Compound; System; Functional; Remark; Result
gaseous MnH(CO)5; name: pentacarbonylhydridomanganese; ωB97M-V//ωB97X-D3(BJ); "not checked against measurements; the double hybrid and the other functionals disagree"; vertical IE 8.67 eV
bare W(110) slab; "(tert-butylimido)tris(dimethylamido)tantalum adsorbed on a full inhibitor layer of (dimethylamino)trimethylsilane (bound by SiMe3(NMe2) → SiC5H14N* + ½ H2; 2.0 per nm²), 1.48 nm² supercell, gas pressure 10 Pa"; transition-state theory on optB88-vdW//r2SCAN+rVV10; "not checked against measurements; with estimated vibrations"; log10 of the equilibrium fractional coverage by the intact molecule at 250 °C, ignoring reactions -7.4
amorphous In-Ga oxide (In:Ga = 3:1); "O atom (bonded to 4 In; 3.60 Å from the defect) at interstitial H (charge +1; as a hydroxyl; nearest metals Ga at 2.5 Å, In at 2.7 Å, Ga at 2.9 Å, Ga at 3.2 Å and In at 3.2 Å)"; DFT-r2SCAN; "such values missed their lab check; a learned potential made the glass"; "C_Q (e²qQ/h) of ¹⁷O 2.84 MHz; EFG asymmetry parameter η 0.32"
gas-phase DEA reaction SOF2 + e⁻ → SOF + F⁻; -; B2GP-PLYP-D3(BJ)//ωB97X-D3(BJ); not checked against measurements; thermochemical threshold at 0 K 0.52 eV